Calculated properties

Formula & Space group & System & Theory & Remark & Result \\
\hline
PdSe2 & Pa-3 & Mg substituting for Pd, 1 in 8 & TASK & - & DOS within ~0.4 eV of E$_F$ 0.504 states/eV per atom \\
ordered AlSb$_{0.375}$P$_{0.625}$ & C2 & - & LDA & - & hole effective mass (harmonic mean over directions) 0.336 m0 \\
Na$_2$AgCl$_3$ & I4/mmm & neutral interstitial O atom, 30-atom cell, from the pure elements & r2SCAN+D4 & doubtful: it includes the strain energy of another functional's geometry & formation energy 1.23 eV \\
SrCaPb & Pnma & Sn-for-Pb substitution, 1 in 8 & r2SCAN & - & substitution energy E$_{sub}$ -0.12 eV \\
Hf$_6$C$_5$O & C2/m & (010) facet, 14.6 Å film & HSE06 & - & electron work function 3.59 eV \\
RhHg2 & P4/mmm & neutral Rh vacancy, 24-atom cell, Rh-rich & HSE06 & doubtful: it includes the strain energy of another functional's geometry & formation energy 0.86 eV \\
RhNiCu$_2$ & C2/m & - & PBEsol & - & lattice parameter a 8.497 angstrom; unit-cell parameter b 2.563 angstrom; unit-cell edge length c 4.385 angstrom; ρ 10.23 g cm⁻³; average nearest-neighbor distance 2.513 angstrom; lattice angle β of the conventional cell 101.0 deg \\
Mg$_7$Sb & Fm$\bar{3}$m & Mn-for-Mg substitution (next to 12 Mg), 1 in 28 & SOGGA & - & DOS within ~0.4 eV of E$_F$ 0.440 states/eV per atom; spin polarization P close to the Fermi level -11.23 %; net spin magnetic moment per cell 3.584 μB; maximum atom-resolved spin moment 3.636 μB \\
Cd2HgSe2Te & Cm & P substituting for Se (site 3 of 4), 1 in 12 & HSE06 & - & calculated largest energy gap near the Fermi level 0.768 eV; calculated energy gap between occupied and unoccupied states 0.000 eV \\
HfZr$_2$MoC$_4$ & R3m & (11$\bar{2}$0) facet, 8.1 Å film & HSE06 & doubtful: it includes the strain energy of another functional's geometry & E$_{surf}$ 3.19 J m-2 \\
LaThPt$_4$Si$_4$ & C2/m & neutral vacant Si site (site 2 of 2), 30-atom cell & HSE06 & - & DOS within ~0.4 eV of E$_F$ 0.398 states/eV per atom \\
Zn2CuAg & Imma & - & optPBE-vdW & doubtful: the cell and its end members may not have kept one structure & alloy formation enthalpy from the Fd$\bar{3}$m parent compounds ZnAg and ZnCu 28.26 meV per atom \\